1. FeIr3 (Pm-3m): DFT-PBE volume 13.9 Å³ per atom
2. NaSiH3 (Cm): hybrid DFT (HSE06) calculated band gap 3.38 eV
3. MgTi2O4 (P41212): DFT (r2SCAN) volume 10.9 Å³ per atom
4. LuNbN2 (P63/mmc): DFT (r2SCAN) density 10.55 g/cm³, energy above competing phases -43 meV/atom, cohesive energy 6.83 eV/atom
5. BeMnF4 (I4_1/amd): r²SCAN+U mean linear thermal expansion at 300 K in the full quasi-harmonic approximation by r2SCAN+U 10.5 10⁻⁶/K, share of the other modes' expansion at 300 K that stiffening modes cancel, by r2SCAN+U 9 %
6. Be3As2 (I4_1/acd): DFT (r2SCAN) volume 14.8 Å³ per atom
7. Cs4RbBr5 (R-3m): r²SCAN+rVV10 volume 37.8 Å³ per atom
8. LiH2AsO4 (P1): r²SCAN+rVV10 energy of formation -1.46 eV per atom